Crystal  Space group  Functional  Result
C4H14Ga2N2Se5  C2/c, No. 15  r2SCAN+rVV10  field gradient Vzz (N) 1.74 ×10²¹ V/m²; field gradient's asymmetry (N) 0.62; quadrupole coupling size (N) 0.862 MHz; highest NQR line (N) 0.780 MHz; field gradient Vzz (Ga) -1.30 ×10²¹ V/m²; field gradient's asymmetry (Ga) 0.81
NiPd2Zn  I4/mmm, No. 139  r2SCAN  quadrupole coupling size (Pd) 56.9 MHz; highest NQR line (Pd) 17.1 MHz; field gradient Vzz (Zn) -0.97 ×10²¹ V/m²; field gradient's asymmetry (Zn) 0.00; quadrupole coupling size (Zn) 2.87 MHz; highest NQR line (Zn) 0.860 MHz
BaCo2F6  P-31m, No. 162  r2SCAN+U  net magnetic moment 0.67 μB per atom
AlPoCl  Pnnm, No. 58  r2SCAN+rVV10  field gradient Vzz (Al) -1.04 ×10²¹ V/m²; field gradient's asymmetry (Al) 0.77; quadrupole coupling size (Al) 3.67 MHz; highest NQR line (Al) 1.01 MHz; field gradient Vzz (Po) -26.1 ×10²¹ V/m²; field gradient's asymmetry (Po) 0.12
La2CoPdN  P4/mmm, No. 123  r2SCAN  states at the Fermi level 0.35 per eV per atom
Na3Ba2PaS6  C2/m, No. 12  r2SCAN+rVV10  formation energy -1.92 eV per atom
C7H5ClO3  P21/c, No. 14  r2SCAN+rVV10  volume 10.3 Å³ per atom
CaBiSe2F  P4/nmm  HSE06  calculated band gap 0.99 eV
C26H42Si2  P-1, No. 2  r2SCAN+rVV10 shifted to the HSE06 gap  refractive index at 589 nm (at 18° from c) 1.59; refractive index at 589 nm (at 30° from a) 1.59; refractive index at 589 nm (at 50° from b) 2.76
La2Co3RuGe4  P-4m2  r2SCAN  nearest neighbours (Co–Ge) 2.36 Å; nearest neighbours (Ru–Ge) 2.39 Å; nearest neighbours (La–Ge) 3.24 Å
Co3Ni2Pd  C2/m, No. 12  r2SCAN  volume 11.5 Å³ per atom
Sc4PdAu2Ga  R-3m  r2SCAN  volume 18.9 Å³ per atom
Y3Mg4Rh4  Immm, No. 71  r2SCAN  interband ε2 (0.5 eV) 82; interband ε2 (0.75 eV) 55; interband ε2 (1 eV) 42; interband ε2 (1.25 eV) 31; interband ε2 (1.5 eV) 28; interband ε2 (2 eV) 22
CaNi2Sb2  C2/m, No. 12  r2SCAN  resistivity times mean free path along worst axis 15.6 ×10⁻¹⁶ Ω m²
MgNi6As4  P-6m2  r2SCAN  plasma frequency 3.54 eV; rms Fermi velocity 3.56 ×10⁵ m/s; resistivity times mean free path 14.8 ×10⁻¹⁶ Ω m²; lowest plasma frequency 3.15 eV; highest plasma frequency 4.21 eV; resistivity times mean free path along best axis 11.6 ×10⁻¹⁶ Ω m²
K4U3TiS8  R-3m, No. 166  r2SCAN+rVV10  states at the Fermi level 0.20 per eV per atom
Ti4V2Si3C3  C2/c, No. 15  r2SCAN  colour CIELAB (L*) 73; colour CIELAB (a*) 0.00; colour CIELAB (b*) 0.00; colour CIELAB (C*) 0.00
Ca3Mg2Al  Cmmm, No. 65  r2SCAN  reflectance (450 nm) 58 %; reflectance (550 nm) 59 %; reflectance (633 nm) 58 %; reflectance (650 nm) 58 %
Zr4NiPd  Cmmm, No. 65  r2SCAN  mean Bader basin volume (Zr) 17.6 Å³; mean Bader basin volume (Ni) 19.8 Å³; mean Bader basin volume (Pd) 23.2 Å³
CaRu4B4  P42/n, No. 86  r2SCAN  mean Bader basin volume (Ca) 12.8 Å³; mean Bader basin volume (Ru) 15.6 Å³; mean Bader basin volume (B) 8.9 Å³
Rb3Ag2PbCl9  P-3m1, No. 164  r2SCAN+rVV10  daylight through a 10 nm film 92 %; width of hyperbolic range 0.00 eV; mean interband ε2 from 800 to 2500 nm 5.8
YbSn  P4/mmm, No. 123  r2SCAN  unscreened plasma energy of free electrons 4.70 eV; least unscreened plasma energy over polarisations 3.09 eV; lowest plasmon 13.14 eV; plasmonic quality −ε1/ε2 at 633 nm 0.26; sunlight absorbed by an opaque piece 38 %; daylight through a 10 nm film 30 %
KTlSiTe2S  C2/m  r2SCAN  r2SCAN gap without the coupling 1.77 eV
BaSr4Al5Sn  P-6m2  r2SCAN  interband ε2 (3 eV) 13; interband ε2 (5 eV) 4.0
PuRhPdAu  Pmmm  r2SCAN  volume 17.9 Å³ per atom
Cs3NaAu2P2  Pm, No. 6  r2SCAN+rVV10  formation energy -0.52 eV per atom
C12H19NNiSi  P-1, No. 2  r2SCAN+rVV10  mean Bader basin volume (N) 15.6 Å³; mean Bader basin volume (H) 7.2 Å³; mean Bader basin volume (Ni) 15.7 Å³; mean Bader basin volume (Si) 7.1 Å³; mean Bader basin volume (C) 10.9 Å³
LaAuZn3  I4mm, No. 107  r2SCAN  volume 20.1 Å³ per atom
MgFe4(PO4)4  P-1, No. 2  r2SCAN+U shifted to the HSE06 gap  refractive index at long wavelengths 1.83; electronic permittivity 3.36; refractive index at 589 nm 1.92; birefringence at long wavelengths 0.061; birefringence at 589 nm 0.124; onset of direct absorption at 1 per μm 2.61 eV
CaAg(SeO3)2  C2/c, No. 15  r2SCAN  bulk over shear modulus 3.79; longitudinal sound speed 3.64 km/s; transverse sound speed 1.61 km/s; mean sound speed 1.81 km/s; Debye temperature 219 K; minimum lattice thermal conductivity 0.63 W/(m K)
RbKNp2Cl8  P-1  r2SCAN+U  energy above hull 89 meV/atom; density 3.46 g/cm³
Pd8Bi2S  Immm, No. 71  r2SCAN  states at the Fermi level per eV per atom of its element (Pd 4d) 0.36; states at the Fermi level per eV per atom of its element (Bi 6s) 0.16; states at the Fermi level per eV per atom of its element (Bi 6p) 0.45; states at the Fermi level per eV per atom of its element (S 3p) 0.33